When Zr11Os4 (Fm-3m) is calculated with DFT (r2SCAN), the bulk modulus is 143 GPa.